Computed values

InVZr2 (space group P4/mmm, tetragonal) by HSE06 hybrid DFT (remark: without LO-TO splitting) -> maximum zone-center phonon frequency (no LO-TO splitting) 216 cm⁻¹
ZrS2 (space group R-3m, rhombohedral), biaxially strained by -1.5% in the (0001) plane by evGW0@r²SCAN -> computed energy gap 1.76 eV; vs experiment: unstrained ZrS2 (P-3m1): band gap 1.82 eV
AgCu3 (space group Pmmm) by DFT (PBEsol) -> near-Fermi-level density of states (DOS, window half-width ≈ 0.2 eV) 0.306 states/eV per atom, ħω_p (directional average) 8.451 eV, (ρλ)_avg over directions 7.619 10⁻¹⁶ Ω m²
Au2ZnSnS3Se (space group P1) by DFT (PBEsol) -> CBM effective mass 0.32 m_e
ZnAgPd2 (space group P4/mmm, tetragonal) by HSE03 -> Debye temperature (elastic) 276.2 K
Hg3BeS4 (space group I-42m, tetragonal), biaxially strained by +1% in the (001) plane by HISS -> average volume per atom 22.1 Å³/atom
N2S3O (space group Cc, monoclinic), at p = 2 GPa by MACE-MPA-0+D3(BJ) (machine-learned potential) (remark: doubtful: it relaxed to a cell whose proportions differ from the given one's by over 8%; without LO-TO splitting) -> maximum zone-center phonon frequency (no LO-TO splitting) 995 cm⁻¹
Ti2Au3Ag (space group P4mm) by DFT (PBEsol) -> lowest optical-branch frequency at the BZ center (negative for an imaginary mode) 64.81 cm⁻¹
CoFeZrSc (space group P4mm, tetragonal) by AM05 -> average volume per atom 15.0 Å³/atom
Sr2PtZn (space group Amm2) by DFT (PBEsol) -> structural energy difference relative to the R3m form 16.76 meV per atom, Hill-averaged Poisson ratio 0.284, longitudinal wave velocity of the polycrystalline aggregate 3.121 km/s, v_t (polycrystal) 1.714 km/s, Debye temperature (elastic) 188.3 K
HfRuAl2 (space group I-4m2) by MGGAC -> computed energy gap 0.48 eV
ScGaAlN3 (space group Imm2) by WC (remark: doubtful: it includes the strain energy of another functional's geometry) -> formation energy from the elements -1.37 eV per atom
hcp Au by vdW-DF-C09 -> near-Fermi-level density of states (DOS, window half-width ≈ 0.2 eV) 0.288 states/eV per atom
ZnAu2SiO4 (space group I-4, tetragonal) by HSEsol -> average volume per atom 12.8 Å³/atom
IrCsS2 (space group R-3m, rhombohedral) by SevenNet-l3i5 (machine-learned potential) -> formation energy from the elements -0.56 eV per atom
ZnNa4As2 (space group R-3m, rhombohedral), biaxially strained by -0.8% in the (0001) plane by DFT (PBEsol) -> energy difference ΔE with respect to the unstrained lattice 0.572 meV per atom, mean biaxial stress (tension positive) -0.439 GPa